DFT results

According to TPSS, Cs2Ca2PAs in P4mm (remark: doubtful: it includes the strain energy of another functional's geometry) has a formation energy of -0.9 eV/atom. According to HSEsol, a free-standing 2D crystal of RhTeCl in C2/m (thickness of 3 layers) has an EA of 4.3 eV. According to HSEsol, a free-standing 2D crystal of ordered Hf0.75Ti0.25Se2 in P2/m (thickness of 2 layers) has a theoretical minimum vertical band gap of 0.729 eV. According to vdW-DF3-opt2, MgY2Ga2 in P4/mbm (remark: doubtful: it includes the strain energy of another functional's geometry) has a formation energy of -0.6 eV/atom. At the DFT (r2SCAN) level, BaZn2AlGa4 in Immm shows a formation energy of -0.2 eV/atom. According to revTPSS, a free-standing 2D crystal of SbSe2 in C2/m (1 monolayer) has an ionization potential (IP) of 5.1 eV. According to DFT (r2SCAN), the neutral V_Se defect in K5CoSeO2 in P4/mmm (36-site supercell, all Δμ = 0 relative to the elemental phases) has a formation energy of 4.6 eV. At the r2SCAN+D3(BJ) level, As substituting for Se (next to 3 Be and 1 Zn) in Be2HgZnSe4 in Cm (6.25% As) shows a theoretical width of the largest electronic gap close to E_F of 1.553 eV and a theoretical electronic gap between occupied and empty levels of 0.000 eV. According to hybrid DFT (HSE06), the neutral V_Mg defect in Mg4As3 in I-43d (56 atoms/cell) has a density of electronic states g(E) within roughly 0.4 eV on either side of the Fermi level of 0.470 states/eV per atom. At the DFT (LDA) level, the Se_N defect in Ge2N2O in Cmc2_1 (1/16 substitution) shows a theoretical width of the largest electronic gap close to E_F of 2.127 eV and a theoretical electronic gap between occupied and empty levels of 0.000 eV. According to rMS-RPBEl, the Sn_In defect (5-fold site) in In3GeO6 in Cmc2_1 (1/12 substitution) has a density of electronic states g(E) within roughly 0.4 eV on either side of the Fermi level of 0.087 states/eV per atom. At the hybrid DFT (HSE06) level, Pt substituting for Ir (next to 7 Ir and 5 Ti) in TiIr2 in C2/m (1 in 24) shows a density of electronic states g(E) within roughly 0.4 eV on either side of the Fermi level of 0.358 states/eV per atom.